Compound, Symmetry, System, Method, Result
rhombohedral NiTi(BO3)2, #148, (11-26) surface, r²SCAN+U, surface energy per unit area 1.1 J/m2
tetragonal AgBi8Cu7O8S8, #115, -, r²SCAN+rVV10, atomic volume 16 Å3/atom
orthorhombic CoBiSb2, #71, -, r²SCAN+rVV10, net magnetization 0.0 Bohr magnetons per atom
YReCo, Imma, (101) surface, DFT-r2SCAN, electron work function 2.5 eV